{"compound": "Cs2PtTe", "space_group": "P-3m1, No. 164", "method": "r2SCAN+rVV10", "calculated Eg (direct) [eV]": 1.36}
{"compound": "CsNb2Te4", "space_group": "Pmm2", "method": "DFT (r2SCAN)", "spectral width of the transparent region above the lowest plasmon frequency [eV]": 0.70, "photon-energy span of the hyperbolic band [eV]": 0.20, "chroma in the L*a*b* color space": 7, "L* value": 64, "a* (redness/greenness)": -4, "b* value": 5}
{"compound": "SrLaIrN2", "space_group": "I4mm, No. 107", "method": "DFT (r2SCAN)", "calculated density [g cm⁻³]": 8.09, "energy relative to competing phases [meV atom⁻¹]": 104, "cohesive energy (E_coh) [eV/atom]": 5.42, "Fermi-level density of states [per eV per atom]": 0.15}
{"compound": "CeCo6Ni6B6", "space_group": "R-3m, No. 166", "method": "DFT (r2SCAN)", "calculated density [g cm⁻³]": 8.09, "energy relative to competing phases [meV atom⁻¹]": 5, "cohesive energy (E_coh) [eV/atom]": 5.45, "Fermi-level density of states [per eV per atom]": 0.64}